{"formula": "Ag1 In2 La1 Zn1", "sg": "I4mm, tetragonal", "case": "on the lattice of MgLaZnIn2", "xc": "AM05", "calculated VBM–CBM gap [eV]": 0.0}
{"formula": "Ca1 In1 Li2 S4", "sg": "I-42m, tetragonal", "xc": "r²SCAN", "DOS within ~0.2 eV of E_F [states/eV per atom]": 0.847}
{"formula": "BePbZn2S4", "sg": "I-42m", "xc": "PET-OMat-S (machine-learned potential)", "formation enthalpy [eV per atom]": -0.7}
{"formula": "Co1 Ni2 Pt1 Si2", "sg": "P4mm, tetragonal", "case": "on the lattice of PtPdNi2Si2", "xc": "DFT-LDA", "DOS within ~0.2 eV of E_F [states/eV per atom]": 0.626, "spin polarisation near the Fermi level [%]": -17.94, "maximum site-projected spin moment [Bohr magnetons]": 0.161}